Q: What does r²SCAN give for HfMoN2 (P-3m1, No. 164) ((10-10) plane strained biaxially by +0.8%)?
A: The elastic strain energy is 2.886 meV/atom and the mean in-plane normal stress in the tension-positive convention is 5.205 GPa.

Q: What does PBEsol give for Pd2InBi (Pmn2_1, No. 31)?
A: The ΔEf is -0.40 eV/atom.

Task: estimate the PBE result for Ba2YNbO6 (P4/mmm, No. 123) (ordered, space group P4/mmm, 67% unlike pairs).
Answer: energy relative to the Fm-3m ordering 39.89 meV/atom

Task: estimate the PBE+U result for Li2Fe2F7 (Imm2, No. 44).
Answer: net magnetization 0.09 Bohr magnetons per atom